Calculated properties

compound	space group	theory	result
ZrCuKCl₆	P3̄1c	r²SCAN+rVV10	EFG tensor eigenvalue V_zz for K -0.85 ×10²¹ V/m²; EFG asymmetry (K) 0.00; unsigned quadrupole coupling constant (QCC) of K 1.24 MHz; max. NQR freq. (K) 0.621 MHz; EFG tensor eigenvalue V_zz for Cu 1.20 ×10²¹ V/m²; EFG asymmetry (Cu) 0.00
PaOAt3	C2/m	r²SCAN+rVV10	EFG tensor eigenvalue V_zz for O 0.43 ×10²¹ V/m²; EFG asymmetry (O) 0.54; unsigned quadrupole coupling constant (QCC) of O 0.267 MHz; max. NQR freq. (O) 0.076 MHz
ordered LiGe₀.₅Si₀.₅S₂	Pmn2₁	r2SCAN	EFG tensor eigenvalue V_zz for Li -0.07 ×10²¹ V/m²; EFG asymmetry (Li) 0.88; unsigned quadrupole coupling constant (QCC) of Li 0.068 MHz; max. NQR freq. (Li) 0.038 MHz; EFG tensor eigenvalue V_zz for Ge -9.41 ×10²¹ V/m²; EFG asymmetry (Ge) 0.65
C₈H₄F₄N₂O₄	C2/c	r²SCAN+rVV10	EFG tensor eigenvalue V_zz for N -2.99 ×10²¹ V/m²; EFG asymmetry (N) 0.21; unsigned quadrupole coupling constant (QCC) of N 1.48 MHz; max. NQR freq. (N) 1.19 MHz
HfBa₃F₁₀	Cmcm	r2SCAN	EFG tensor eigenvalue V_zz for Hf 18.5 ×10²¹ V/m²; EFG asymmetry (Hf) 0.72; unsigned quadrupole coupling constant (QCC) of Hf 1511 MHz; max. NQR freq. (Hf) 306 MHz
Ga₂Pt₄MgSc	P4/mmm	r2SCAN	EFG tensor eigenvalue V_zz for Sc 0.25 ×10²¹ V/m²; EFG asymmetry (Sc) 0.00; unsigned quadrupole coupling constant (QCC) of Sc 1.31 MHz; max. NQR freq. (Sc) 0.281 MHz; EFG tensor eigenvalue V_zz for Mg 0.36 ×10²¹ V/m²; EFG asymmetry (Mg) 0.00
Ir₃V₂MgSb₃	Cc	r2SCAN	EFG tensor eigenvalue V_zz for Mg -0.34 ×10²¹ V/m²; EFG asymmetry (Mg) 0.32; unsigned quadrupole coupling constant (QCC) of Mg 1.65 MHz; max. NQR freq. (Mg) 0.487 MHz
Sn₄Na₃Cl₁₂	Im3̄	r²SCAN+rVV10	EFG tensor eigenvalue V_zz for Cl 11.8 ×10²¹ V/m²; EFG asymmetry (Cl) 0.39; unsigned quadrupole coupling constant (QCC) of Cl 23.3 MHz; max. NQR freq. (Cl) 11.9 MHz
U₂K₂O₇	P2₁/c	r2SCAN	EFG tensor eigenvalue V_zz for K -0.97 ×10²¹ V/m²; EFG asymmetry (K) 0.97; unsigned quadrupole coupling constant (QCC) of K 1.42 MHz; max. NQR freq. (K) 0.812 MHz; EFG tensor eigenvalue V_zz for U -65.6 ×10²¹ V/m²; EFG asymmetry (U) 0.68
PbHoInBr6	P-31c	r²SCAN+rVV10	EFG tensor eigenvalue V_zz for Pb 3.43 ×10²¹ V/m²; EFG asymmetry (Pb) 0.00; EFG tensor eigenvalue V_zz for In 0.72 ×10²¹ V/m²; EFG asymmetry (In) 0.00; unsigned quadrupole coupling constant (QCC) of In 13.4 MHz; max. NQR freq. (In) 2.24 MHz
Ca₄GeAs	P4/mmm	r2SCAN	EFG tensor eigenvalue V_zz for Ca -0.99 ×10²¹ V/m²; EFG asymmetry (Ca) 0.75; unsigned quadrupole coupling constant (QCC) of Ca 0.974 MHz; max. NQR freq. (Ca) 0.196 MHz; EFG tensor eigenvalue V_zz for Ge 1.03 ×10²¹ V/m²; EFG asymmetry (Ge) 0.00
RuAg₂CaF₈	P2/m	r2SCAN	EFG tensor eigenvalue V_zz for Ru 16.5 ×10²¹ V/m²; EFG asymmetry (Ru) 0.20; unsigned quadrupole coupling constant (QCC) of Ru 183 MHz; max. NQR freq. (Ru) 54.6 MHz
Pd₉Ca₂Sr	R3̄m	r2SCAN	EFG tensor eigenvalue V_zz for Sr 6.06 ×10²¹ V/m²; EFG asymmetry (Sr) 0.00; unsigned quadrupole coupling constant (QCC) of Sr 44.7 MHz; max. NQR freq. (Sr) 7.45 MHz; EFG tensor eigenvalue V_zz for Ca 0.57 ×10²¹ V/m²; EFG asymmetry (Ca) 0.00
CeHS	P63/mmc	r2SCAN	EFG tensor eigenvalue V_zz for H -0.42 ×10²¹ V/m²; EFG asymmetry (H) 0.00; unsigned quadrupole coupling constant (QCC) of H 0.029 MHz; max. NQR freq. (H) 0.022 MHz; EFG tensor eigenvalue V_zz for S 0.81 ×10²¹ V/m²; EFG asymmetry (S) 0.28
ordered Ba₀.₅Ca₀.₅Te	I4₁/amd	r²SCAN+rVV10	EFG tensor eigenvalue V_zz for Ba 4.34 ×10²¹ V/m²; EFG asymmetry (Ba) 0.00; unsigned quadrupole coupling constant (QCC) of Ba 24.8 MHz; max. NQR freq. (Ba) 12.4 MHz; EFG tensor eigenvalue V_zz for Ca -2.01 ×10²¹ V/m²; EFG asymmetry (Ca) 0.00
ordered Ba₀.₅Ca₀.₅BeBO₃F	P3̄c1	r2SCAN	EFG tensor eigenvalue V_zz for Ba 8.55 ×10²¹ V/m²; EFG asymmetry (Ba) 0.00; unsigned quadrupole coupling constant (QCC) of Ba 48.8 MHz; max. NQR freq. (Ba) 24.4 MHz; EFG tensor eigenvalue V_zz for Ca -3.46 ×10²¹ V/m²; EFG asymmetry (Ca) 0.00